DFT results

compound & symmetry & case & theory & remark & result \\
\hline
GaAs & F-43m, cubic & Ga-site C impurity at the Lomer edge dislocation with As core, Burgers vector 1/2⟨110⟩, line along ⟨110⟩, glide plane (001), core structure: 5/7 ring, one defect per 16.0 Å of line & HSE06 on r2SCAN geometries & the same calculation in r2SCAN missed its lab check in Si; includes the potential of a charged line, which depends on the cell; the crystal between the cell's cores is strongly sheared & E_b to the dislocation (q = +1, E_b > 0 attractive) 1.21 eV \\
Si & Fd-3m, cubic & Ag interstitial at the interstitial-type Frank partial dislocation, Burgers vector 1/3⟨111⟩, line along ⟨110⟩, fault plane (111), core structure: 5/7 ring, with every atom fourfold, one defect per 15.4 Å of line & HSE06 on r2SCAN geometries & the same calculation in r2SCAN missed its lab check & E_b to the dislocation (q = +1, E_b > 0 attractive) 0.94 eV \\
InP & F-43m, cubic & V_In at the P core of the perfect 60° dislocation, Burgers vector 1/2⟨110⟩, line along ⟨110⟩, glide plane (111), core structure: glide set, with a 5/7 ring and a single period, one defect per 16.7 Å of line & HSE06 on r2SCAN geometries & the same calculation in r2SCAN missed its lab check in Si; the core shifts or is rebuilt, so it depends on the defects' spacing; includes the potential of a charged line, which depends on the cell; a neighbour fills the vacancy at the core or in the bulk & E_b to the dislocation (E_b > 0 attractive), E_F − E_VBM = 0.81 eV 2.01 eV; E_b to the dislocation (E_b > 0 attractive), E_F − E_VBM = 1.2 eV 1.90 eV \\
SiC & P6_3mc, hexagonal & magnesium on the silicon sublattice at the Si core of a basal 90° Shockley partial, 4H polytype, Burgers vector 1/3⟨1-100⟩, line along ⟨11-20⟩, glide plane (0001), core structure: glide set, with the double-period reconstruction, one defect per 12.3 Å of line & r²SCAN & this method missed its lab check in Si & E_b to the dislocation (E_b > 0 attractive), E_F − E_VBM = 0.48 eV 2.92 eV; E_b to the dislocation (E_b > 0 attractive), E_F − E_VBM = 2.4 eV 1.23 eV \\